Simulation summary

Fe6Co (R-3m), (01-15) surface / r²SCAN / work function 3.83 eV
Co2Ge (dicobalt germanide) (Pnma, No. 62), (010)-oriented surface, spin polarization neglected / r²SCAN / work function 4.80 eV
Ta4N5(130) surface (I4/m, No. 87) / GGA-PBEsol / work function 3.32 eV
TaW3(114) surface (Immm, No. 71) / r²SCAN / work function 4.38 eV
LaGaBiSb(130) surface (C2221, No. 20) / r2SCAN+rVV10 / work function 4.06 eV
Hf4GaN2 (P63/mmc), (10-11) surface / r²SCAN / work function 3.81 eV
TaGa2(311) surface (Cmmm, No. 65) / r²SCAN / work function 4.54 eV
ZrSi2 (zirconium disilicide) (Cmcm, No. 63), (131)-oriented surface / r²SCAN / work function 4.27 eV; vs observed: ZrSi2 (Cmcm): work function 3.8 eV (298 K)
FeSi-type OsSi (P213), (110) surface / r²SCAN / work function 5.34 eV
Cu3Au-type Ni3Sn(111) surface, spin polarization neglected / r²SCAN / work function 4.74 eV
Hf2TiSi2(201) surface (P4/mbm, No. 127) / GGA-PBEsol / work function 4.32 eV
Ni3Pt2 (P-1), (20-1) surface / r²SCAN / work function 5.09 eV
CaPtZn (Cmcm), (001) surface / r²SCAN / work function 3.59 eV
Fe6AlGe(01-15) surface (R-3m, No. 166) / r²SCAN / work function 4.37 eV
TaSi(001) surface (P4/nmm, No. 129) / r²SCAN / work function 4.67 eV
Ti2NiAl3(110) surface (P4/mmm, No. 123), spin polarization neglected / r²SCAN / work function 4.31 eV
Ho2AlSi2(010) surface (Immm, No. 71) / r²SCAN / work function 4.30 eV
Mg4In2N(102) surface (I41/amd, No. 141) / r²SCAN / work function 3.45 eV
La4Te3S(01-15) surface (R-3m, No. 166) / r²SCAN / work function 2.81 eV
HfRh3Ge2(10-12) surface (P63/mmc, No. 194) / r²SCAN / work function 4.30 eV
LiRh2Si2(100) surface (P4/mbm, No. 127) / GGA-PBEsol / work function 3.68 eV
TaNb6Au(321) surface (Pm-3, No. 200) / r²SCAN / work function 3.76 eV
Co2Al9 (P21/c), (111) surface, no spin / r²SCAN / work function 4.09 eV
NbZnAl2(212) surface (P4/mmm, No. 123) / r2SCAN+rVV10 / work function 4.40 eV